Computed values

According to r2SCAN on r2SCAN+rVV10 geometries, a Cl atom (in Cl4Ta; bonded to Ta, and to Ti of the surface; Cl-Ta 2.53 Å, Cl-surface Ti 2.90 Å) of reacted TaCl5 (split into Cl4Ta (on Si and Ti) and Cl (on Ti)) on TiSi2(001) (Strukturbericht C54, clean surface) (θ = 0.64 nm⁻²) (remark: the thin slab distorts; the surface is metastable, as it has a lower form; other products may be lower) has a Bader effective charge of chlorine in the ground state of -0.66 e, an atoms-in-molecules (AIM) charge on Cl with the core vacancy present and its charge counted of -0.04 e and a screening electrons gained by the adsorbate with the core hole (Bader count, which overstates charge transfer) of 0.61.
At the r2SCAN-D4//ωB97X-D3(BJ) level, the gas-phase dissociative ionization e⁻ + GaMe(NMe2) → Ga(NMe2) + CH3⁺ + 2 e⁻ (remark: not checked against measurements) shows a thermodynamic energy threshold E_thr at 0 K of 11.25 eV.